Calculated properties

* Na4OIBr (I4mm): HSE06 theoretical min. direct gap 3.56 eV, theoretical SOC-corrected band gap 3.52 eV, theoretical minimum vertical band gap in the presence of SOC 3.52 eV